Computed values

When Mn3InC in Pm-3m, #221 (AFM, alternating (111) planes) is calculated with DFT (r2SCAN) (remark: doubtful: it includes the strain energy of another functional's geometry), the ΔE vs. FM start is 44.01 meV per Mn atom. We ran DFT (PBE) on BaSrMn2O6 in P-6m2, #187 (NSP calculation) (remark: doubtful: it includes the strain energy of another functional's geometry) and found that its ΔE vs. FM start is 881.9 meV per Mn atom. When MnP2O7 in P6_3/m, #176 (AFM, alternating (0001) planes) is calculated with PBE+U (remark: doubtful: it includes the strain energy of another functional's geometry), the ΔE vs. FM start is 0.53 meV per Mn atom. When dimanganese antimonide in P4/nmm, #129 (AFM, alternating (100) planes) is calculated with DFT (r2SCAN) (remark: doubtful: it includes the strain energy of another functional's geometry), the ΔE vs. FM start is 243.7 meV per Mn atom.